According to DD-PBE0 on HSE06 geometries, N on O's site next to a vacancy of Mg in MgO (Fm-3m) (charge -1, spin 1, about C2v symmetry, nucleus: Mg with 5 O at 2.03 to 2.15 Å and 1 N at 2.19 Å, 2.19 Å from the atom with the most spin, mean of 4 alike) (remark: the isotropic part lacks core polarization) has a ²⁵Mg isotropic hyperfine coupling constant of 1.31 MHz and a ²⁵Mg axial hyperfine parameter b (A∥ = a + 2b) of -0.57 MHz.
According to DFT (PBEsol), grain boundary diffusion of Re in bcc Mo along the Σ5(210)[001] symmetric tilt boundary (remark: the same calculation in r2SCAN missed its lab check; may depend on the cell's width) has a segregation energy relative to the most stable site in bulk Mo (negative = favourable) of -0.31 eV.